Crystal & System & Method & Remark & Result \\
\hline
Ia-3 phase of In2O3 with bismuth incorporated at 3.12% of its indium sites (9.5×10²⁰ dopants per cm³) & neutral impurity under periodic boundary conditions, site surrounded by 6 O, site-symmetry group -3, cell held at the undoped r2SCAN lattice, without spin-orbit coupling & TASK on r²SCAN geometries & not checked against measurements; another form is close in energy, and other methods may prefer it & CB velocity ratio (doped/undoped, corrected for zone folding, at the EF expected for 1 e⁻ per dopant) 0.96; spectral weight of the unfolded conduction band at the hypothetical EF for n = N_dopant 86 %; site-projected CB weight on Bi (at the filling level for 1 electron/dopant) 1.7 %; projected weight of the undoped conduction band on the atom to be replaced, at the level one electron per dopant would reach 1.7 % \\
BP (F-43m) with Ge on 1.56% of the P sites (6.7×10²⁰ cm⁻³) & periodic array of neutral dopants, at the undoped r2SCAN lattice, no spin-orbit coupling & LAK on r²SCAN geometries & not checked against measurements & Fermi-surface band velocity as a fraction of the undoped band's, corrected for folding by the dopant superlattice 0.93; spectral weight of the unfolded band at the Fermi surface 81 %; Ge character of the band at the Fermi surface 6.2 %; replaced-atom character of the undoped band at the Fermi surface 0.9 % \\